Computed values

At the r²SCAN+rVV10 level, one HF molecule on free-standing monolayer h-BN with a 16-atom hole (four rings, fused as in pyrene) whose 10 rim atoms each carry one H (the relaxed defect's two sides differ, and one is called the upper, at the transition state for passing through) shows a shortest H(molecule)–N(sheet) distance of 2.60 angstrom, a shortest F(molecule)–N(sheet) distance of 3.12 angstrom, an intramolecular F-H bond length of 0.935 angstrom, a hole widening, mean in-plane move of the nearest H atoms away from the penetrating species of 0.03 angstrom, a hole widening, mean in-plane move of the nearest N atoms away from the penetrating species of 0.02 angstrom and a maximum atomic displacement in the sheet of 0.78 angstrom.